Calculated properties

learned potential, on a structure that it relaxed and DFT didn't gives the (121) surface of LaVO3 [Pnma] (slab: large) a MLIP adsorption energy of OH at the MLIP-relaxed geometry, without DFT relaxation of -1.55 eV, a MLIP adsorption energy of OOH at the MLIP-relaxed geometry, without DFT relaxation of 1.90 eV and an E_ads(OH) − E_ads(OOH) (MLIP energies, MLIP-relaxed geometry, no DFT relaxation) of -3.441 eV.
r2SCAN meta-GGA predicts that the (011) surface of ZrBi₂O₅ [Pnma] has a surface energy γ of 0.50 J m-2.
r2SCAN+rVV10 gives RuAs₃O₇ [Cmcm] a magnetic moment of 0.00 μB per atom.
the study of a defect (r2SCAN+rVV10, against HSE06's band edges) predicts that In on Zn's site in CdZn2Se3 [Cc] has a mid-gap defect formation energy in the most favourable chemical-potential limit of -0.13 eV and an E_form (lowest-energy defect site, midgap EF, growth conditions favouring the defect) of -0.13 eV.
r2SCAN+DMFT at 600 K with a fixed double counting predicts that AlMn₃Nb₂ [P6₃/mmc] (double counting: fixed, kelvin: 600) has a minimum of the magnetic-ion character at the VBM and at the CBM (DMFT, 0 if gapless or if the gap is set by a wide band) of 0.00 %.
HSE06+D3 gives AlB₃₁N₃₂ [Imm2] a crystal density of 2.36 g/cm3 and an E_compound − E_competing phases of 86 meV per atom.
r2SCAN+rVV10 gives SnTi₂O₆ [P4₂/mnm] a ΔEf of -2.87 eV per atom.
r2SCAN meta-GGA gives PtGeAs [P2/m] a calculated band gap of 0.00 eV.
DFT (PBEsol) predicts that the (021) surface of Ca7Ga3N2 [Cmmm] has a surface energy γ of 0.75 J m-2.
r2SCAN meta-GGA gives GaAlN2 [Pna21] a donor level depth EC − ED (hydrogenic model) of 51.0 meV, a hydrogenic donor radius of 15.7 Å and a total (electronic + ionic) dielectric constant ε0 for screening of a point charge of 9.0.
r2SCAN meta-GGA gives the (211) surface of CuPt₂Er [P4/mmm] a surface energy γ of 1.69 J m-2.
HSE06 hybrid DFT gives ZnCu₂GeSeS₃ [Cm] a calculated minimum direct energy gap of 1.44 eV.
r2SCAN+rVV10 gives W₁₇PbSe₃₆ [P6̄m2] a modulus of rigidity of 34 GPa and a Young's modulus E of 82 GPa.
r2SCAN+U predicts that Nb₁₈OsTi₅O₃₆ [P3] (remark: the magnetic order is undecided) has a magnetic moment of 0.03 μB per atom.
the study of a defect (r2SCAN, along one configuration coordinate) gives In on Ca's site in CaZnOS [P63mc] a full width at half maximum of the defect emission at 300 K of 0.52 eV and a Huang-Rhys factor of the defect of 14.8.
the study of a defect (r2SCAN+rVV10, against HSE06's band edges) predicts that an I substitutional on S in InAsS₄ [I4̄] has a mid-gap defect formation energy in the most favourable chemical-potential limit of 1.78 eV.